Calculated properties

## gas-phase dissociative electron attachment e⁻ + AlMe2Ph → AlMe2⁻ + Ph
ωB97M-V//ωB97X-D3(BJ) results
remark: not checked against measurements
thermochemical onset at 0 K: 3.20 eV

## gaseous InMe(dmae), name: (2-dimethylaminoethoxo)(methyl)indium
binary-encounter-Bethe (BEB) theory on Hartree-Fock orbitals with an ωB97M-V threshold results
remark: not checked against measurements
k_iz (Maxwellian, T_e = 2 eV): 1e-15 m³/s
k_iz (Maxwellian, T_e = 3 eV): 5.5e-15 m³/s
k_iz (Maxwellian, T_e = 5 eV): 2.9e-14 m³/s
k_iz (Maxwellian, T_e = 10 eV): 1.4e-13 m³/s

## amorphous mixed oxide of indium, gallium and zinc in the atomic proportions 1:3:6, O atom (bonded to 4 Zn; 3.84 Å from the defect) at interstitial H (charge -1; as a hydroxyl; nearest metals Zn at 2.4 Å, Zn at 2.5 Å, Ga at 2.8 Å, Ga at 2.9 Å and Zn at 2.9 Å)
HSE06 on r2SCAN geometries results
remark: such values missed their lab check; a learned potential made the glass; it may ionize in a larger cell; metals trap two of the electrons, and in HSE06 such forms are almost never as stable as charge +1
¹⁷O NMR quadrupolar coupling parameter C_Q: -2.24 MHz

## wurtzite AlN (space group P6₃mc, no. 186), C at an interstitial site, charge +3, spin 1/2, about C3v symmetry, nucleus: Al with 4 N at 1.81 to 1.94 Å and 1 C at 2.24 Å, 2.24 Å from the atom with the most spin, mean of 3 alike
r2SCAN on HSE06 geometries results
remark: this charge is never the stable one; a lower, rearranged state exists; the sign means little, as η is near 1
quadrupole coupling constant C_Q(²⁷Al): -13.8 MHz

## gamma-TiH (space group P4₂/mmc, no. 131), geometry optimized at the r²SCAN level
LAK + Boltzmann transport with a constant mean free path results
remark: the same calculation in r2SCAN missed its lab check; the lattice has imaginary phonons at 295 K in one or more functionals; so anisotropic that a polycrystal's value can lie far from the mean
single-band carrier concentration at 295 K from the absolute value of the mean R_H: 6.83 ×10²² cm⁻³
Hall mobility per nanometre of carrier mean free path (T = 295 K): 0.593 cm²/Vs

## NbAl3 (space group I4/mmm), (103) surface, outer planes as cut: Al/Nb/Al/Al at depths of 0.0/0.6/1.2/1.7 Å, axes: 3.8 × 3.8 × 8.6 Å
RPBE//rev-vdW-DF2 results
remark: not checked against measurements
surface energy σ (at mid-range chemical potentials): 2.4 J/m^2

## I atom transfer from adsorbed SiCl₃I to the Si-terminated (112) surface of tetragonal WSi₂, leaving SiCl₃*
RPBE//rev-vdW-DF2 results
E_TS relative to the gas-phase reactant: 0.79 eV

## the aqueous conversion of [Ru(C6H5O7)(OH)(H2O)2]⁻ (octahedral, doublet, ligand bound by 1 alcohol O and 2 carboxyl O, protonated at carboxyl O) to [Ru(C6H5O7)(OH)(H2O)2]⁻ (octahedral, doublet, ligand bound by 1 alcohol OH and 2 carboxyl O, protonated at coordinated alcohol O), ligand, in any protonation state: citrate
ωB97M-V/SMD//B3LYP-D4 with no outer waters results
remark: not checked against measurements
standard-state Gibbs free energy change (25 °C): 11.9 kJ mol⁻¹

## a Ga dangling bond (backed by three N) near the interface of SiO2 on the polar faces of GaN, 0.7 Å into the GaN from interface 1, the Ga face, (0001), of GaN against SiO2, total charge 0, reaction: Ga• + H2 → Ga-H + H
LC-ωPBE + transition-state theory with a kT/h prefactor results
remark: one path at one site in one model; the released atom ends up bonded, not free; more than one step, with one saddle converged; the reactants have a lower arrangement; not checked against measurements
decadic logarithm of the forward rate constant in 1/s, corrected for zero-point energy, at 125 °C: 6.9
decadic logarithm of the forward rate constant in 1/s, corrected for zero-point energy, at 400 °C: 9.6

## Σ27 (552)[1-10] symmetric tilt grain boundary in fcc Ir
r²SCAN results
largest interstitial site radius, taken to the nearest atomic centre rather than the atom's surface: 2.09 Å

## clean Ru(0001), reaction [C6H5N]H* + HfCp(NMe2)3 → [C6H5N]Hf(C5H5)(NMe2)2* + HNMe2 (HfCp(NMe2)3 = (cyclopentadienyl)tris(dimethylamido)hafnium) at a full inhibitor layer of aniline (bound by aniline → C6H6N* + ½ H2; 1.9 per nm²), lateral cell area 1.57 nm², under 10 Pa of gas
transition-state theory on rev-vdW-DF2//r2SCAN+rVV10 results
remark: not checked against measurements; with estimated vibrations
log k (base 10, k in s⁻¹) for the surface reaction from the adsorbed state at 250 °C: 2.7

## InGaZnO₄ (amorphous), O atom (bonded to 3 In; to 4 In without the defect; 2.45 Å from the defect) at an O vacancy holding one H (charge -1; as H on metal; the missing O was bonded to 3 In and 1 Zn; nearest metals In at 2.1 Å, Zn at 2.3 Å, In at 2.5 Å, In at 2.8 Å and Ga at 3.0 Å)
LAK on r2SCAN geometries results
remark: such values missed their lab check; a learned potential made the glass; it may ionize in a larger cell; metals trap two of the electrons, and in HSE06 such forms are almost never as stable as charge +1; includes a lasting rearrangement of the glass
¹⁷O NMR quadrupolar coupling parameter C_Q: 5.69 MHz